DFT (r2SCAN) predicts that CaCu5-type SrCu5 [P6/mmm] has a DOS near E_F (about ±0.4 eV) of 0.401 states/eV per atom.
DFT (PBEsol) gives neutral interstitial lithium (Li(i)) in α-Li3N (32-atom cell) (remark: doubtful) a net spin magnetic moment per cell of 0.333 μ_B and a largest on-site spin moment of 0.006 μ_B.